First-principles data

With rev-vdW-DF2//r²SCAN+rVV10, we obtain for the reaction ZrCp(NMe2)3 → C11H22N3Zr* + H* (by C-H scission; ZrCp(NMe2)3 = (cyclopentadienyl)tris(dimethylamido)zirconium) at a full inhibitor layer of butanethiol (bound by BuSH → C4H9S* + ½ H2; 6.1 per nm²) on clean (110) surface of tungsten (surface cell area 1.48 nm²) (remark: not checked against measurements; from a constrained structure, not a true saddle) an E_TS relative to the separated reactants of 6.89 eV, an activation barrier relative to the adsorbed state of 7.34 eV and a ΔE‡ shift of the TS level by the inhibitor (inhibited − uninhibited, best site on each) of 9.85 eV. With rev-vdW-DF2//r²SCAN+rVV10, we obtain for the reaction [C7H5O2]* + Hf(NMe2)4 → NMe2* + [C7H5O2]Hf(NMe2)3* (Hf(NMe2)4 = tetrakis(dimethylamido)hafnium) at a full inhibitor layer of benzoic acid (bound by PhCOOH + OH* → C7H5O2* + H2O; 5.0 per nm²) on OH-terminated amorphous HfO₂ (6.7 OH nm⁻²) (surface cell area 1.19 nm²) (remark: not checked against measurements; from a constrained structure, not a true saddle; one patch of a glass that a learned potential made) an E_TS relative to the separated reactants of 6.14 eV and an activation barrier relative to the adsorbed state of 6.80 eV. Calculations on the reaction [C6H6N]* + Ru(EtCp)2 → EtCp* + [C6H6N]Ru(EtCp) (Ru(EtCp)2 = bis(ethylcyclopentadienyl)ruthenium) at a full inhibitor layer of aniline (bound by aniline → C6H6N* + ½ H2; 3.9 per nm²) on clean (100) surface of copper (surface cell area 1.01 nm²) with rev-vdW-DF2//r²SCAN+rVV10 (remark: not checked against measurements; a higher saddle may lie on the way; a surface atom is drawn up, over an unknown barrier; an inhibitor lifts off the surface, over an unknown barrier; from a constrained structure, not a true saddle; the true top may be higher) yield an E_TS relative to the separated reactants of 3.43 eV. Calculations on the reaction Ru(tmm)(CO)3 → Ru(tmm)(CO)2* + CO* (Ru(tmm)(CO)3 = tricarbonyl(trimethylenemethane)ruthenium) at a full inhibitor layer of butylsilane (bound by SiH3(nBu) → SiC4H10* + H2; 6.3 per nm²), less one molecule per cell, on clean (0001) surface of ruthenium (surface cell area 1.57 nm²) with rev-vdW-DF2//r²SCAN+rVV10 (remark: not checked against measurements; a higher saddle may lie on the way; a spectator ligand has slipped on or left its metal; from a constrained structure, not a true saddle; other bonds change too; the inhibitors move aside, over an unknown barrier; the reference layer relaxed to a lower form) yield an E_TS relative to the separated reactants of 2.64 eV, an activation barrier relative to the adsorbed state of 3.01 eV and a ΔE‡ shift of the TS level by the inhibitor (inhibited − uninhibited, best site on each) of 5.97 eV.